| Crystal | Symmetry | Method | Remark | E_f [eV per atom] |
|---|---|---|---|---|
| AgCuB2S4 | I-4 | MS2 | doubtful: it includes the strain energy of another functional's geometry | -0.28 |
| V3CuN | Pm-3m | DFT (PBEsol) | - | -0.54 |
| HgPbSeTe | P3m1 | DFT (r2SCAN) | - | -0.27 |
| Lu2La4O9 | P3m1 | rev-vdW-DF2 | doubtful: it includes the strain energy of another functional's geometry | -3.63 |